Task: estimate the hybrid DFT (HSE06) result for purpurite (MnO4P).
Answer: largest sphere-integrated Mn moment magnitude 3.29 Bohr magnetons

Task: estimate the hybrid DFT (HSE06) result for TlCdCo2Cl8 (space group P-1).
Answer: largest sphere-integrated Co moment magnitude 2.72 Bohr magnetons and largest sphere-integrated Cl moment magnitude 0.20 Bohr magnetons

Q: What does hybrid DFT (HSE06) give for HLi3Mn2O14P4 (space group P1, triclinic)?
A: The largest sphere-integrated Mn moment magnitude is 4.22 Bohr magnetons.

Q: What does hybrid DFT (HSE06) give for Cu2O8Pt3 (space group P-1, triclinic)?
A: The largest sphere-integrated Cu moment magnitude is 0.71 Bohr magnetons.

Task: estimate the hybrid DFT (HSE06) result for F6Mg2Mn (space group P42/mnm, tetragonal).
Answer: largest sphere-integrated Mn moment magnitude 4.26 Bohr magnetons

Task: estimate the hybrid DFT (HSE06) result for Br6NiSr2 (space group P21/c, monoclinic).
Answer: largest sphere-integrated Ni moment magnitude 1.65 Bohr magnetons

Q: What does hybrid DFT (HSE06) give for Mo2O12P3 (space group P-1, triclinic)?
A: The largest sphere-integrated Mo moment magnitude is 1.10 Bohr magnetons.

Q: What does hybrid DFT (HSE06) give for Ra4CeMn3O12 (space group R-3m)?
A: The largest sphere-integrated Mn moment magnitude is 2.62 Bohr magnetons.

Q: What does hybrid DFT (HSE06) give for Ca5CoO6 (space group C2/m, monoclinic)?
A: The largest sphere-integrated Co moment magnitude is 2.69 Bohr magnetons.

Task: estimate the hybrid DFT (HSE06) result for C32H28Br2CuN4 (space group P-1, triclinic).
Answer: largest sphere-integrated Cu moment magnitude 0.61 Bohr magnetons

Q: What does hybrid DFT (HSE06) give for CdZnF5 (space group C2/c)?
A: The largest sphere-integrated Zn moment magnitude is 0.28 Bohr magnetons and the largest sphere-integrated F moment magnitude is 0.19 Bohr magnetons.

Task: estimate the hybrid DFT (HSE06) result for NpH3CPO5 (space group P-1).
Answer: largest sphere-integrated Np moment magnitude 0.78 Bohr magnetons

Task: estimate the hybrid DFT (HSE06) result for In2O5V (space group Cmcm, orthorhombic).
Answer: largest sphere-integrated V moment magnitude 0.79 Bohr magnetons

Task: estimate the hybrid DFT (HSE06) result for CeMoO4Cl (space group P21/c).
Answer: largest sphere-integrated Ce moment magnitude 0.95 Bohr magnetons

Q: What does hybrid DFT (HSE06) give for Cl5FeK3 (space group I422, tetragonal)?
A: The largest sphere-integrated Fe moment magnitude is 3.48 Bohr magnetons.

Task: estimate the hybrid DFT (HSE06) result for Co2F6Sr (space group P-31m, trigonal).
Answer: largest sphere-integrated Co moment magnitude 2.66 Bohr magnetons

Q: What does hybrid DFT (HSE06) give for CuO6P2 (space group C2/c, monoclinic)?
A: The largest sphere-integrated Cu moment magnitude is 0.82 Bohr magnetons.

Task: estimate the hybrid DFT (HSE06) result for O8TiV3 (space group Cc, monoclinic).
Answer: largest sphere-integrated V moment magnitude 0.77 Bohr magnetons

Q: What does hybrid DFT (HSE06) give for Cr3Mn3O8 (space group C2/m, monoclinic)?
A: The largest sphere-integrated Mn moment magnitude is 3.99 Bohr magnetons and the largest sphere-integrated Cr moment magnitude is 2.47 Bohr magnetons.

Task: estimate the hybrid DFT (HSE06) result for Br6CeLi2Tl (space group R3, rhombohedral).
Answer: largest sphere-integrated Ce moment magnitude 0.99 Bohr magnetons

Q: What does hybrid DFT (HSE06) give for CrFHO (space group P212121, orthorhombic)?
A: The largest sphere-integrated Cr moment magnitude is 3.10 Bohr magnetons.

Q: What does hybrid DFT (HSE06) give for Ba6Co5O15 (space group P1, triclinic)?
A: The largest sphere-integrated Co moment magnitude is 2.98 Bohr magnetons and the largest sphere-integrated O moment magnitude is 0.23 Bohr magnetons.

Task: estimate the hybrid DFT (HSE06) result for BiMnO4 (space group I41/amd, tetragonal).
Answer: largest sphere-integrated Mn moment magnitude 1.63 Bohr magnetons

Task: estimate the hybrid DFT (HSE06) result for AgO10V4 (space group P1, triclinic).
Answer: largest sphere-integrated V moment magnitude 0.65 Bohr magnetons